Calculated properties

Compound, Symmetry, System, Functional, Remark, Surface energy [J/m²]
ordered Mg0.5Zn0.5S (11-20), "P3m1, no. 156", 9.7 Å thick layer, r²SCAN, -, 0.55
BaPdGa, P213, "(110) surface, 9.6 Å film", HSE12, doubtful: it includes the strain energy of another functional's geometry, 0.63
Ba2CuP2O8 (001), "C2/m, no. 12", 6.6 Å thick layer, SevenNet-0 (machine-learned potential), not the ground state, 0.30
Co2Pd3Ni2, R3m, "(11-20) surface, 5.2 Å film", EAM (force field), -, 1.84
Cd2ZnSeTe2 (100), "I-4m2, no. 119", 11.0 Å thick layer, r²SCAN, -, 0.31
SrRh2, P63/mmc, "(10-10) surface, 9.3 Å film", r2SCAN-L, doubtful: it includes the strain energy of another functional's geometry, 1.02
Mg2Cd2ZnS5 (100), "Imm2, no. 44", 8.0 Å thick layer, MACE-MPA-0+D3(BJ) (machine-learned potential), -, 0.63
ordered Hf0.5Ti1.5P (100), "I4mm, no. 107", 7.2 Å thick layer, r²SCAN, -, 2.09